Computed values

SbAl2NAs2 (Imm2), on the lattice of SbGa2NAs2
functional: GAM
density of electronic states g(E) within roughly 0.2 eV on either side of the Fermi level: 0.318 states/eV per atom

CrB-type VB (Cmcm), -2.25% uniaxial strain along [100], other dimensions held
functional: r2SCAN meta-GGA
density of electronic states g(E) within roughly 0.2 eV on either side of the Fermi level: 0.283 states/eV per atom
mean Fermi velocity ⟨vF⟩: 4.333 10⁵ m/s
energy relative to the unstrained structure: 8.006 meV/atom
stress along the uniaxial loading direction (positive for tension): -12.81 GPa